First-principles data

PBEsol on HSE06 geometries gives an arsenic substitutional on aluminum in alpha-alumina (R3̄c) (charge +1, spin 1/2, about C3 symmetry, nucleus: Al with 6 O at 1.83 to 2.02 Å, 2.73 Å from the atom with the most spin) (remark: this charge is never the stable one) a ²⁷Al quadrupolar coupling constant of 4.47 MHz and a spin density integrated over the atom's Voronoi cell of -0.001 electrons.
HSE predicts that interstitial oxygen in aluminum nitride (charge -1, spin 1/2, about Cs symmetry, nucleus: Al with 4 N at 1.77 to 1.91 Å, 1.77 Å from the atom with the most spin) (remark: this charge is never the stable one; the sign means little, as η is near 1) has a ²⁷Al quadrupolar coupling constant of 8.58 MHz and an asymmetry parameter η of 0.92.